Crystal	System	Method	Remark	Arrhenius activation energy for molecular desorption (250 °C) [eV]	lg(A/s⁻¹) for desorption of the undissociated molecule, T = 250 °C	Common logarithm of k_des in s⁻¹ for the molecularly adsorbed species leaving intact at 150 °C	Common logarithm of k_des in s⁻¹ for the molecularly adsorbed species leaving intact at 250 °C	Common logarithm of k_des in s⁻¹ for the molecularly adsorbed species leaving intact at 350 °C	Common logarithm of k_des in s⁻¹ for the molecularly adsorbed species leaving intact at 450 °C
clean tungsten (110) surface	H2 adsorbed on a full inhibitor layer of 3-hexyne (bound by hexyne → C6H9* + ½ H2; 3.4 per nm²), in-plane cell area 1.48 nm²	transition-state theory on r2SCAN+rVV10	this method missed its lab check on layers' densities and losses	0.37	15.0	10.5	11.4	12.0	12.4